monoclinic BCNi2 in P2_1/m, No. 11 by hybrid DFT (HSE06) (remark: doubtful: it includes the strain energy of another functional's geometry) => total-energy difference E − E(ordered Amm2) 8.821 meV per atom
tetragonal Ba2NbO4 in I4/mmm, No. 139 by LAK => cell volume per atom 16.6 A^3/atom